Q: What does RPBE on rescaled r2SCAN geometries give for the complex of an interstitial C atom and a substitutional S_Cu defect in Cu (copper) (space group #225) (108-site supercell, pair distance 1.75 Å, no shared host neighbors, C coordinated to 4 Cu) (remark: not checked against measurements)?
A: The binding energy (positive if they attract) is -0.025 eV.

Task: estimate the r2SCAN+rVV10 result for one Ir atom on free-standing pristine monolayer h-BN, at 4% biaxial tension (remark: this method missed its lab check).
Answer: binding energy (at its deepest site, against the free atom, positive if bound) 1.32 eV, energy relative to the free atom (at the transition state for passing through) 2.17 eV, energy relative to bulk Ir (at its deepest site) 6.26 eV and energy relative to bulk Ir (at the transition state for passing through) 9.75 eV

Q: What does rev-vdW-DF2 on r2SCAN+rVV10 geometries give for Pt single atom on defective free-standing 1H-MoTe2 monolayer with one missing Mo atom (remark: the same calculation in r2SCAN+rVV10 missed its lab check)?
A: The binding energy (at its deepest site, against the free atom, positive if bound) is 7.61 eV and the energy relative to an adatom on the pristine sheet (at its deepest site) is -4.09 eV.

Task: estimate the rev-vdW-DF2 on r2SCAN+rVV10 geometries result for one Ga atom on free-standing pristine monolayer 1T-SnS2 (remark: the same calculation in r2SCAN+rVV10 missed its lab check).
Answer: binding energy (at its deepest site, against the free atom, positive if bound) 2.92 eV and energy relative to the free atom (at the transition state for passing through) 0.55 eV

Task: estimate the HSE06+rVV10 on r2SCAN+rVV10 geometries result for one Pd atom on free-standing pristine graphene (remark: the same calculation in r2SCAN+rVV10 missed its lab check).
Answer: binding energy (at its deepest site, against the free atom, positive if bound) 1.19 eV and energy relative to the free atom (at the transition state for passing through) 10.14 eV

Task: estimate the r2SCAN meta-GGA result for the complex formed by two interstitial hydrogen atoms in Ru (ruthenium) (space group #194) (supercell: 96 sites, separation: 4.25 Å, shared host neighbors: none, Ru neighbors of each H: 6) (remark: not checked against measurements).
Answer: binding energy (positive if they attract) 0.006 eV

Task: estimate the PBEsol on rescaled r2SCAN geometries result for the complex formed by two interstitial hydrogen atoms in Al (aluminum) (space group #225) (separated by 3.61 Å, 1 host atom adjacent to both, 4 Al around each H, 108-site supercell) (remark: not checked against measurements; takes r2SCAN's k-mesh correction, which is too large for this functional).
Answer: binding energy (positive if they attract) -0.017 eV

Task: estimate the r2SCAN+rVV10 on rev-vdW-DF2 geometries result for one Mo atom on free-standing monolayer 1H-TaS2 with one S vacancy in the upper face (remark: this method missed its lab check; noisy, as this method makes the sheet falsely magnetic).
Answer: binding energy (at its deepest site, against the free atom, positive if bound) 4.24 eV, energy relative to the free atom (at the transition state for passing through) -1.83 eV, energy relative to an adatom on the pristine sheet (at its deepest site) -0.42 eV and energy relative to an adatom on the pristine sheet (at the transition state for passing through) 1.99 eV

Task: estimate the RPBE on r2SCAN+rVV10 geometries result for Ta single atom + V_Se(top) + V_Se(bottom), same column, in free-standing 1H-MoSe2 monolayer (remark: the same calculation in r2SCAN+rVV10 missed its lab check).
Answer: binding energy (at its deepest site, against the free atom, positive if bound) 5.59 eV, energy relative to the free atom (at the transition state for passing through) -3.49 eV, energy relative to an adatom on the pristine sheet (at its deepest site) -3.89 eV and energy relative to an adatom on the pristine sheet (at the transition state for passing through) -1.79 eV

Q: What does rev-vdW-DF2 on r2SCAN+rVV10 geometries give for Mo adatom on free-standing single-layer 1H-MoS2 under 4% biaxial tensile strain, with one S vacancy in the top face and one in the bottom face as close as possible (remark: the same calculation in r2SCAN+rVV10 missed its lab check)?
A: The binding energy (at its deepest site, against the free atom, positive if bound) is 5.38 eV, the energy relative to the free atom (at the transition state for passing through) is -4.06 eV, the energy relative to an adatom on the pristine sheet (at its deepest site) is -3.42 eV and the energy relative to an adatom on the pristine sheet (at the transition state for passing through) is -2.10 eV.

Q: What does RPBE on r2SCAN+rVV10 geometries give for Au adatom on a free-standing 1T-HfS2 monolayer with a nearest-neighbour S divacancy across the layer, one vacancy in the top and one in the bottom face (remark: the same calculation in r2SCAN+rVV10 missed its lab check)?
A: The binding energy (at its deepest site, against the free atom, positive if bound) is 3.39 eV, the energy relative to the free atom (at the transition state for passing through) is -1.76 eV, the energy relative to an adatom on the pristine sheet (at its deepest site) is -3.06 eV and the energy relative to an adatom on the pristine sheet (at the transition state for passing through) is -1.43 eV.

Q: What does HSE06+rVV10 on r2SCAN+rVV10 geometries give for one Au atom on free-standing pristine monolayer MoS2 in the 1H phase, under 2% biaxial tension (remark: the same calculation in r2SCAN+rVV10 missed its lab check)?
A: The binding energy (at its deepest site, against the free atom, positive if bound) is 0.81 eV and the energy relative to the free atom (at the transition state for passing through) is 3.10 eV.

Task: estimate the HSE06+rVV10 on r2SCAN+rVV10 geometries result for one V atom on a free-standing pristine SnS2 monolayer with the octahedral 1T structure (remark: the same calculation in r2SCAN+rVV10 missed its lab check).
Answer: binding energy (at its deepest site, against the free atom, positive if bound) 6.09 eV and energy relative to the free atom (at the transition state for passing through) -1.59 eV

Task: estimate the RPBE on rev-vdW-DF2 geometries result for Ni single atom on pristine 1H-phase NbS2 monolayer, free-standing (remark: the same calculation in r2SCAN+rVV10 missed its lab check).
Answer: binding energy (at its deepest site, against the free atom, positive if bound) 3.72 eV and energy relative to the free atom (at the transition state for passing through) -1.31 eV

Task: estimate the HSE06+rVV10 on r2SCAN+rVV10 geometries result for single Ti atom on defective monolayer h-BN (free-standing, 4-atom vacancy: one B and its three first neighbours) (remark: the same calculation in r2SCAN+rVV10 missed its lab check).
Answer: binding energy (at its deepest site, against the free atom, positive if bound) 2.44 eV and energy relative to an adatom on the pristine sheet (at its deepest site) -1.74 eV

Q: What does r2SCAN+rVV10 give for one W atom on free-standing monolayer 1T-HfSe2 with two Se vacancies, one in each face and as close as they can be (remark: this method missed its lab check; includes a lasting relaxation of the sheet; the empty opening is metastable)?
A: The binding energy (at its deepest site, against the free atom, positive if bound) is 5.11 eV, the energy relative to bulk W (at its deepest site) is 3.25 eV and the energy relative to an adatom on the pristine sheet (at its deepest site) is -1.09 eV.